crystal; symmetry; system; theory; EA [eV]
MnS2 (manganese disulfide); P-1, #2; two-dimensional crystal, layer count 1; PBE; 5.02
4H-silicon carbide(10-10) slab; -; H-terminated 8.0 Å slab; PBE; 2.28